Computed values

Compound, Space group, Case, Functional, Theoretical energy band gap [eV]
O₂Si, -, "(101̄1) surface slab, with a thickness of about 14 Å", HISS, 4.9
Ir2Si, Pnma, "(010) surface, 6.0 Å film", r2SCAN+SOC, 0.0
Ti2SnO6, P-31m, "(10-11) surface, 12.4 Å film", optPBE-vdW, 2.4
Ni₃Pt₄W₂, -, "(100) surface slab, film thickness ~8 Å, plane indexed on the ordered lattice, Co replacing the outermost Ni atoms", HSE06, 0.0
Au₂InY, -, "(110) surface slab, with a thickness of about 7 Å", r2SCAN, 0.0
BaCuBiAs, P4/nmm, "(100) surface, 10.9 Å film", vdW-DF2, 0.0
Ga3SiCPN2, Pm, -, MS-B86bl, 0.6
V2MoCr, P4/mmm, "(110) surface, 6.3 Å film", PBEsol, 0.0